Simulation summary

Q: What does r²SCAN give for the exchange of a solute Mg atom with a neighboring Rh vacancy in Rh (Fm-3m) (jump distance 2.69 Å, fractional displacement (0, 0.5, 0.5)) (remark: not checked against measurements)?
A: The migration energy E$_m$ is 0.58 eV.

Q: What does GGA-PBEsol give for the vacancy-mediated Ru self-diffusion jump in Ru$_2$Si (Pnma) (migration path of length 2.73 Å and fractional vector [0.15, 0, -0.35], initial site Ru 4c with closest neighbor Si at 2.45 Å, final site Ru 4c with closest neighbor Si at 2.44 Å) (remark: not checked against measurements)?
A: The migration energy E$_m$ is 2.17 eV and the saddle-point energy relative to the final state of the forward jump is 1.96 eV.

Task: estimate the GGA-PBEsol result for the exchange of a solute Ge atom with a neighboring Nb vacancy in Nb (Im-3m) (jump distance 2.86 Å, fractional displacement (0.5, 0.5, 0.5)) (remark: not checked against measurements).
Answer: migration energy E$_m$ 0.65 eV

Task: estimate the RPBE result for the exchange of a solute Mn atom with a neighboring Mo vacancy in Mo (Im-3m) (jump distance 2.73 Å, fractional displacement (0.5, 0.5, 0.5)) (remark: not checked against measurements).
Answer: migration energy E$_m$ 0.86 eV